{"formula": "low-density a-InGaZnO₄ model with ρ = 5.24 g·cm⁻³", "case": "O atom (of a hydroxyl; neighbours In at 2.17 Å (which has 6 O), In at 2.17 Å (6 O); H at 0.973 Å; 0.97 Å from the defect) at interstitial H (charge +1; as a hydroxyl; nearest metals In at 2.4 Å, In at 2.6 Å, Ga at 2.9 Å, Ga at 3.0 Å and Zn at 3.2 Å), spectral broadening 1 eV, measured ZnO peak used as the energy calibration standard", "xc": "LAK with a full core hole on r²SCAN geometries", "remark": "such values missed their lab check; a learned potential made the glass", "O K-edge XANES onset energy at σ = 0.25 Mb [eV]": 533.38, "center of gravity of the O K-edge absorption from 528 to 548 eV [eV]": 538.98, "X-ray absorption peak energy Ep (O K edge, 1st of 2 peaks) [eV]": 535.4, "O K-edge absorption peak energy (2nd of 2 peaks) [eV]": 540.3}